Calculated properties

r2SCAN predicts that Li3MgTaO5 (P-1) has an average volume per atom of 9.4 Å³/atom.
r2SCAN predicts that quaternary Heusler TiFeCoAl has an average volume per atom of 11.9 Å³/atom.
r2SCAN gives Ba₂P (R3̄m) an average volume per atom of 49.6 Å³/atom.
r²SCANh gives Cs₁₁La₁₃N₂Se₃S₂₀ (Pm) an average volume per atom of 31.7 Å³/atom.
r²SCAN+rVV10 gives BiAlO3 (P21/c) an average volume per atom of 14.3 Å³/atom.
r2SCAN gives Rh₂CuAuZn₂Ge (Imm2) an average volume per atom of 13.8 Å³/atom.
r2SCAN gives BaCa2Sn3 (Cmcm) an average volume per atom of 33.4 Å³/atom.
r2SCAN predicts that Ca₂Sc₃Ge₄ (Pnma) has an average volume per atom of 21.7 Å³/atom.
r²SCAN+rVV10 gives BaAgZnAlTe₄ (I4̄) an average volume per atom of 31.4 Å³/atom.
r²SCAN+U+rVV10 gives (H₃O)PbFe₅(HSO₄)₆(SO₄)₆ (P1) an average volume per atom of 11.9 Å³/atom.
r2SCAN predicts that La₂BeO₄ (I4/mmm) has an average volume per atom of 12.2 Å³/atom.
r2SCAN gives RbRuF₄ (Amm2) an average volume per atom of 16.6 Å³/atom.